First-principles data

Task: estimate the PET-OMAD-S (machine-learned potential) result for a neutral vacant Te site (Va(Te)) in a sheet of Ti₂SiAsTe₂ (24-atom supercell, elemental reference states).
Answer: formation enthalpy 2.5 eV